Computed values

Compound	System	Method	Remark	Binding energy against the free atom (positive if bound) [eV]
a single Rh adatom on Si(111), with one H on each top Si atom	including any reaction with the surface	rev-vdW-DF2	the same calculation in r2SCAN+rVV10 missed its lab check; it reacts with the surface, and a lower structure may well be missing	4.82